First-principles data

Formula & Theory & Surface coverage of adsorbed CO [ML] \\
\hline
Ag₃Pd overlayer on the Pd(111) substrate at 150 °C & RPBE energies in a Boltzmann average over cells with 0 to 3 CO & 0.25 \\
Pt₃Ge-coated ruthenium (0001) at 250 °C under a strain of −1.5% & RPBE energies in a Boltzmann average over cells with 0 to 3 CO & 0.00 \\